At the HSE06 level, Ge self-diffusion in bulk diamond-cubic Ge (charge state 0) (remark: not checked against measurements) shows a migration barrier of the Ge vacancy of 0.20 eV and a migration barrier of the Ge self-interstitial of 0.74 eV.